A Tc_Sn center in tetragonal rutile SnO2 (charge +1, spin 1, about C2h symmetry, nucleus: Sn with 6 O at 2.05 to 2.13 Å, 3.74 Å from the atom with the most spin, mean of 2 alike) was studied in HSE06 hybrid DFT (remark: the isotropic part lacks core polarization), where its a_iso(¹¹⁹Sn) equals -42.1 MHz and its anisotropic ¹¹⁹Sn hyperfine coupling constant b (A∥ = a + 2b) equals -2.57 MHz.